Calculations on a nearest-neighbor Li(Zn)–Mg(Zn) pair in wurtzite ZnO (charge 0, spin 1/2, about Cs symmetry, nucleus: Zn with 4 O at 1.94 to 2.01 Å, 2.01 Å from the atom with the most spin, mean of 2 alike) with r2SCAN on HSE06 geometries (remark: the isotropic part lacks core polarization) yield an isotropic hyperfine coupling constant of ⁶⁷Zn of -15.1 MHz and a Zn-67 anisotropic HFCC A_dip (A∥ = A_iso + 2A_dip) of -1.96 MHz.